PET-OMat-S (machine-learned potential) gives AgNi4Er (space group No. 216) (biaxially strained by -0.5% in the (001) plane) an elastic strain energy of 0.475 meV/atom and a mean in-plane stress σ_∥ (positive = tensile) of -1.111 GPa. MACE-MPA-0 (machine-learned potential) gives Cu3Co (space group Imm2) a Voigt–Reuss–Hill shear modulus of 53.75 GPa, an aggregate Young's modulus Y (VRH) of 143.5 GPa, a ν_H of 0.335, a speed of sound (longitudinal, polycrystalline) of 4.949 km/s, a transverse elastic wave velocity in the polycrystal of 2.465 km/s and a Θ_D (elastic) of 362.6 K.